Computed values

* theta-Al2O3, Al-site Si adjacent to Al-site Si, charge +1, spin 1/2, on the Al site with 4 O at a mean 1.77 Å and the Al site with 4 O at a mean 1.77 Å, about Cs symmetry, nucleus: O with 1 Si at 1.67 Å and 2 Al at 1.92 Å, 1.67 Å from the atom with the most spin, mean of 2 alike: DD-PBE0 on HSE06 geometries (remark: this charge is never the stable one; the sign means little, as η is near 1) ¹⁷O quadrupolar coupling constant C_Q -3.94 MHz
* monoclinic ZrO2, O-site F adjacent to O-site Cl, charge -1, spin 1/2, on the O site with 3 Zr at a mean 2.09 Å and the O site with 3 Zr at a mean 2.09 Å, about C1 symmetry, nucleus: O with 4 Zr at 2.10 to 2.29 Å, 2.1 Å from the atom with the most spin: r²SCAN on HSE06 geometries (remark: this charge is never the stable one) ¹⁷O quadrupolar coupling constant C_Q 0.41 MHz, net unpaired spin inside the atomic Voronoi polyhedron 0.067 electrons
* HfZrO4 (Pc), N on O's site next to Ta on Hf's site, polar orthorhombic phase, Hf and Zr in alternate (001) planes, charge -1, spin 1/2, on the O site with 2 Hf and 2 Zr at a mean 2.19 Å, about C1 symmetry, nucleus: O with 1 Hf at 2.01 Å, 1 Ta at 2.14 Å and 1 Zr at 2.15 Å, 2.14 Å from the atom with the most spin: r²SCAN on HSE06 geometries ¹⁷O quadrupolar coupling constant C_Q 2.02 MHz, net unpaired spin inside the atomic Voronoi polyhedron 0.039 electrons
* HfO2 (Pca21), Hf-site Sr adjacent to Hf-site Sr, charge 0, spin 1, about C1 symmetry, nucleus: O with 3 Hf at 2.12 to 2.22 Å and 1 O at 2.23 Å, 5.15 Å from the atom with the most spin: r²SCAN on HSE06 geometries (remark: the electron may be partly the host's own) ¹⁷O quadrupolar coupling constant C_Q -5.67 MHz, net unpaired spin inside the atomic Voronoi polyhedron 0.437 electrons